Calculated properties

## ScH3O3 (space group P63/m)
DFT-PBEsol results
density ρ: 3.021 g/cc
average nearest-neighbor distance ⟨d<sub>NN</sub>⟩: 1.156 Å
lattice constant a: 6.263 Å
cell length c: 3.106 Å
mean bond length between the Sc site and its 12 nearest neighbours: 2.361 Å
experimental value: ScH3O3 (Im-3): density 2.65 g/cm³

## Si1 Sn1 (space group P-3m1)
DFT-PBE results
atomic volume: 27.9 Å^3/atom

## Al1 B1 Ga2 N4 (space group R3m)
PET-OMat-S (machine-learned potential) results
remark: without LO-TO splitting
highest-frequency Γ mode without LO–TO splitting: 1105 cm-1

## Nb1 O6 Sn1 Sr2 (space group P4/mmm)
PET-OMat-S (machine-learned potential) results
atomic volume: 14.0 Å^3/atom

## C1 Mo1 Pb1 Sn1 (space group Pmm2)
DFT-PBE results
density of states within about 0.2 eV of the Fermi energy: 0.641 states/eV per atom
⟨v<sub>F</sub>⟩: 3.512 10⁵ m/s

## CsCl-type platinum manganese
DFT-PBEsol results
remark: not the ground state
lattice constant a: 3.082 Å
density ρ: 14.18 g/cc
average nearest-neighbor distance ⟨d<sub>NN</sub>⟩: 2.669 Å

## Hf5S7Se3 (space group P3m1)
PBE+D3(BJ) results
atomic volume: 22.4 Å^3/atom

## CaCu5-type ThNi<sub>5</sub>, (0001)-plane biaxial strain: -0.75%
DFT-PBEsol results
density of states within about 0.2 eV of the Fermi energy: 1.069 states/eV per atom
degree of spin polarisation around E<sub>F</sub>: -23.83 %
maximum atom-resolved spin moment: 0.249 μB
E(ε) − E(0): 1.602 meV/atom
mean in-plane stress σ<sub>∥</sub> (positive = tensile): -2.609 GPa

## SiGe (space group Pmma), +3.6% uniaxial strain along [001]
GFN1-xTB (tight binding) results
E(ε) − E(0): 7.287 meV/atom
uniaxial stress (+ tensile, − compressive): 2.872 GPa

## Nb1 Ru2 Ta1 (space group P4/mmm), (100) biaxial strain, ε<sub>∥</sub> = +3%, ε<sub>⊥</sub> = 0
DFT-PBEsol results
density of states within about 0.2 eV of the Fermi energy: 0.888 states/eV per atom
mean in-plane stress σ<sub>∥</sub> (positive = tensile): 15.36 GPa

## Ni2 Pt1 Si4 Zr1 (space group Pm), pressurized to 8 GPa
DFT-PBE results
density of states within about 0.2 eV of the Fermi energy: 0.364 states/eV per atom

## Cr1 Mg2 O8 S1 (space group Amm2)
HSEsol results
theoretical energy band gap: 3.79 eV